First-principles data

According to PBE, ZnNiPCl [No. 119] (at 3 GPa) has a ΔV/V0 of -3.450 %.